First-principles data

tetragonal LaIr2B2C (I4/mmm)
functional: r2SCAN meta-GGA
ρ: 11.74 g/cm³
energy relative to competing phases: 68 meV atom⁻¹
cohesion energy: 7.00 eV/atom
density of states at the Fermi level: 0.37 per eV per atom

monoclinic Cr5Ga (C2/m)
functional: r²SCAN+rVV10
ρ: 7.06 g/cm³
energy relative to competing phases: -13 meV atom⁻¹
cohesion energy: 3.69 eV/atom

CaV2O6 (C2/m)
functional: r2SCAN meta-GGA
ρ: 3.10 g/cm³
energy relative to competing phases: -15 meV atom⁻¹
cohesion energy: 5.98 eV/atom

hexagonal Sc9Ir4Ge (P63/mmc)
functional: r2SCAN meta-GGA
ρ: 7.52 g/cm³
energy relative to competing phases: 120 meV atom⁻¹
cohesion energy: 5.67 eV/atom
density of states at the Fermi level: 0.83 per eV per atom

cubic VOs (Pm-3m), treated as non-magnetic
functional: r2SCAN meta-GGA
ρ: 14.80 g/cm³
cohesion energy: 6.70 eV/atom
density of states at the Fermi level: 1.33 per eV per atom

monoclinic LiSr2Mg2N3 (C2/c)
functional: DFT (PBE)
ρ: 3.23 g/cm³
energy relative to competing phases: 93 meV atom⁻¹
cohesion energy: 3.48 eV/atom

orthorhombic ScTi3B5O (Cmcm)
functional: r2SCAN meta-GGA
ρ: 4.55 g/cm³
energy relative to competing phases: 19 meV atom⁻¹
cohesion energy: 6.66 eV/atom
density of states at the Fermi level: 0.37 per eV per atom

orthorhombic FeGa2 (Fddd)
functional: DFT (PBE)
ρ: 7.94 g/cm³
energy relative to competing phases: 120 meV atom⁻¹
cohesion energy: 3.48 eV/atom

tetragonal Ca3Ga4Al5 (P4/mmm)
functional: r2SCAN meta-GGA
ρ: 3.77 g/cm³
cohesion energy: 3.17 eV/atom
density of states at the Fermi level: 0.297 per eV per atom

tetragonal Li2MnCl4 (I4/mmm)
functional: r²SCAN+U+rVV10
ρ: 2.61 g/cm³
energy relative to competing phases: 22 meV atom⁻¹

ilmenite TiSnO3
functional: r2SCAN meta-GGA
ρ: 4.43 g/cm³
energy relative to competing phases: 11 meV atom⁻¹
cohesion energy: 5.84 eV/atom

tetragonal TcMn6Ir6 (P4/m)
functional: r2SCAN meta-GGA
ρ: 14.80 g/cm³
energy relative to competing phases: 36 meV atom⁻¹
cohesion energy: 5.67 eV/atom
density of states at the Fermi level: 0.47 per eV per atom

hexagonal BaBeSiO4 (P63)
functional: DFT (PBE)
ρ: 4.25 g/cm³
energy relative to competing phases: -8 meV atom⁻¹
cohesion energy: 6.17 eV/atom

hexagonal TbPtBi (P63mc)
functional: r2SCAN meta-GGA
ρ: 12.91 g/cm³
density of states at the Fermi level: 0.102 per eV per atom

trigonal MnFeGaGe2 (P3m1)
functional: r2SCAN meta-GGA
ρ: 7.05 g/cm³
energy relative to competing phases: 125 meV atom⁻¹
cohesion energy: 3.69 eV/atom
density of states at the Fermi level: 0.31 per eV per atom

hafnium tin carbide MAX phase
functional: r2SCAN meta-GGA
ρ: 11.69 g/cm³
energy relative to competing phases: -24 meV atom⁻¹
cohesion energy: 6.73 eV/atom
density of states at the Fermi level: 0.37 per eV per atom
expt.: density = 11.8 g/cm³ (theoretical density from lattice parameters)

rhombohedral Er2Rh3Ge (R-3m)
functional: r2SCAN meta-GGA
ρ: 11.47 g/cm³
density of states at the Fermi level: 0.53 per eV per atom

monoclinic MnMo2O4 (P2)
functional: r2SCAN meta-GGA
ρ: 6.49 g/cm³
energy relative to competing phases: 120 meV atom⁻¹
cohesion energy: 5.52 eV/atom

rhombohedral NaCuFe4O8 (R3m)
functional: r2SCAN meta-GGA
ρ: 4.77 g/cm³
energy relative to competing phases: 104 meV atom⁻¹
cohesion energy: 4.74 eV/atom

rhombohedral Si2O3Br2 (R3)
functional: r²SCAN+rVV10
ρ: 3.05 g/cm³
energy relative to competing phases: 37 meV atom⁻¹
cohesion energy: 5.26 eV/atom

tetragonal Mn2VO6 (P42/mnm)
functional: r²SCAN+U
ρ: 4.99 g/cm³
energy relative to competing phases: 16 meV atom⁻¹

LiTi2Al (Fm-3m)
functional: DFT (PBE)
ρ: 3.36 g/cm³
energy relative to competing phases: 191 meV atom⁻¹
cohesion energy: 3.95 eV/atom
density of states at the Fermi level: 0.72 per eV per atom

antiperovskite Sr3SbN
functional: r²SCAN+rVV10
ρ: 4.81 g/cm³
energy relative to competing phases: -105 meV atom⁻¹
cohesion energy: 3.85 eV/atom

NaAuBr2 (R-3m)
functional: DFT (PBE)
ρ: 4.39 g/cm³
energy relative to competing phases: 27 meV atom⁻¹
cohesion energy: 2.55 eV/atom